[SevenNet-l3i5 (machine-learned potential)] V4GaC3 (space group P63/mmc, No. 194): G_Hill = 80.90 GPa, Hill Young's modulus E_H = 217.5 GPa, elastic tensor component C11 = 349.9 GPa, elastic tensor component C12 = 170.6 GPa, elastic tensor component C13 = 185.1 GPa, elastic tensor component C33 = 314.2 GPa
[r²SCAN] RuAsSe (space group P21, No. 4), Ge at the As position (site 1 of 2), 1 out of 12: substitution energy = 0.96 eV